DFT results

When the (100) face of Pt2Ca2Ge [No. 43] (7.3 Å film) is calculated with optB88-vdW, the vacuum work function is 3.60 eV. When the (10-10) face of FeV2 [No. 164] (14.0 Å film) is calculated with HSE06, the vacuum work function is 3.99 eV. When the (010) surface of Pd4AuIn [C2/m] (5.9 Å film) is calculated with PBEsol, the vacuum work function is 4.98 eV. When the (010) face of Ba6NO3F2 [No. 12] (5.9 Å film) is calculated with PBEsol, the vacuum work function is 1.98 eV. When the (010) face of ZnCu5Sc6 [No. 65] (6.8 Å film) is calculated with HSE06, the vacuum work function is 3.59 eV. We ran LDA on a (110) film of Mg4In3Ga2 (about 8 Å thick (on the ordered crystal's own axes)) and found that its vacuum work function is 4.17 eV. When the (100) face of Pt3YAs [No. 107] (8.0 Å film) is calculated with MS-B86bl, the vacuum work function is 3.84 eV. When the (001) face of AlCoTi [No. 63] (4.0 Å film) is calculated with HSE06, the vacuum work function is 4.08 eV. We ran WC on the (100) surface of LaCuIn3 [I4mm] (6.8 Å film) and found that its vacuum work function is 3.61 eV. When an ultrathin sheet of CaGe2P2 [No. 166] (2 layers) is calculated with LDA (remark: doubtful), the vacuum work function is 4.08 eV. We ran LDA on the (100) surface of MnIr2Ni6 [P-1] (8.6 Å film) (remark: not the ground state) and found that its vacuum work function is 5.20 eV. When the (0001) face of CuCo4 [No. 166] (10.1 Å film) is calculated with PBEsol, the vacuum work function is 5.19 eV.